Computed values

trigonal MgYIr$_{2}$Ga$_{2}$ (space group P-3m1, no. 164), (0001) in-plane biaxial strain of +1%
functional: LDA+SOC
density of states within about 0.2 eV of the Fermi level: 0.309 states/eV per atom

tetragonal TiRhNi$_{2}$ (space group I4/mmm, no. 139)
functional: DFT (LDA)
density of states within about 0.2 eV of the Fermi level: 1.358 states/eV per atom
mean Fermi velocity: 1.799 10⁵ m/s
spin polarisation near the Fermi level: -5.78 %
largest spin moment on one atom: 0.067 μB

NiPtB2 (space group I-4m2), at 4.5 GPa
functional: DFT (r2SCAN)
density of states within about 0.2 eV of the Fermi level: 0.137 states/eV per atom

rhombohedral Co$_{2}$AgSn$_{4}$ (space group R-3m, no. 166)
functional: DFT-PBEsol
density of states within about 0.2 eV of the Fermi level: 0.533 states/eV per atom
shear modulus (Hill average): 44.99 GPa
Young's modulus (Hill average): 117.9 GPa
elastic constant C11: 155.6 GPa
elastic constant C12: 80.74 GPa
elastic constant C13: 71.06 GPa

orthorhombic MoIr (space group Cmmm, no. 65)
functional: DFT (r2SCAN)
density of states within about 0.2 eV of the Fermi level: 0.815 states/eV per atom
mean Fermi velocity: 3.877 10⁵ m/s
Drude plasma energy (mean over directions): 5.480 eV
resistivity times mean free path, ρλ (mean over directions): 8.226 10⁻¹⁶ Ω m²

In4AuSb5 (space group Imm2), on the lattice of In4GaSb5
functional: PBEsol+D3
density of states within about 0.2 eV of the Fermi level: 0.493 states/eV per atom

tetragonal Ti$_{2}$CuGe (space group P4/mmm, no. 123), (001) in-plane biaxial strain of -0.5%
functional: optB88-vdW
density of states within about 0.2 eV of the Fermi level: 1.007 states/eV per atom
mean Fermi velocity: 2.595 10⁵ m/s
energy relative to the unstrained cell: 0.261 meV/atom
mean in-plane stress, positive in tension: -0.512 GPa

orthorhombic Ag$_{3}$H$_{2}$F (space group Immm, no. 71), at 1.5 gigapascals
functional: TASK
density of states within about 0.2 eV of the Fermi level: 0.046 states/eV per atom